According to DFT-PBEsol, N₅Nb₃V₂ [P6̄m2, #187] has a bulk modulus of 339 GPa.
In the lab, Ta (Im-3m) shows a bulk modulus of 193 GPa. At the DFT-PBEsol level, Ta [Pm3̄n, #223] shows a bulk modulus of 206 GPa.
According to DFT-PBEsol, FrI₂K [R3̄m, #166] has a bulk modulus of 11 GPa.
According to optB88-vdW, Hf₃S₃SeTe₂ [P31m, #157] has a bulk modulus of 34 GPa.
According to SevenNet-l3i5 (machine-learned potential), SrCaN12 [F222] has a bulk modulus of 46 GPa.
According to PET-MAD-S 1.6 (machine-learned potential), CdHgSe₃Zn [P3m1, #156] has a bulk modulus of 51 GPa.
According to DFT (r2SCAN), Sc4YN5 [I4/m] has a bulk modulus of 199 GPa.
According to DFT-PBEsol, AuNNi₂Zn [P4/mmm, #123] has a bulk modulus of 196 GPa.
At the DFT-PBEsol level, MgCdZnS3 [P1] shows a bulk modulus of 65 GPa.
According to hybrid DFT (HSE06), AuPtSi₂Sr [I4̄m2, #119] has a bulk modulus of 104 GPa.
At the DFT-PBEsol level, TiTaWRu [P4mm] shows a bulk modulus of 243 GPa.
At the GAM level, AlCa₂O₆Ta [Fm3̄m, #225] shows a bulk modulus of 173 GPa.
At the PET-MAD-S 1.6 (machine-learned potential) level, YCuZnAl2 [I4mm] shows a bulk modulus of 86 GPa.
According to DFT-PBEsol, GaInSrZn₂ [I4mm, #107] has a bulk modulus of 55 GPa.
According to DFT-PBEsol, Al4NP2Sb [P3m1] has a bulk modulus of 81 GPa.
According to DFT-PBEsol, NbNiTa [Ima2, #46] has a bulk modulus of 221 GPa.
At the DFT-PBEsol level, ordered BaMg₁.₅Cd₀.₅Sb₂ [C222, #21] shows a bulk modulus of 38 GPa.
At the GFN1-xTB (tight binding) level, BGa₃P₄ [R3m, #160] shows a bulk modulus of 83 GPa.
According to DFT (LDA), CsRbTe [F4̄3m, #216] has a bulk modulus of 17 GPa.
According to DFT-PBEsol, Au₂O₃SY₂ [Pm, #6] has a bulk modulus of 62 GPa.
At the PET-OMAD-S (machine-learned potential) level, ordered CsMg₀.₅Cd₀.₅As [P4̄m2, #115] shows a bulk modulus of 23 GPa.
At the DFT (r2SCAN) level, Ga4PN3 [Cm] shows a bulk modulus of 148 GPa.
According to hybrid DFT (HSE06), MgSm₂Y [P4mm, #99] has a bulk modulus of 20 GPa.
At the PET-OMat-S (machine-learned potential) level, MgLaZn2Ga [I-4m2] shows a bulk modulus of 58 GPa.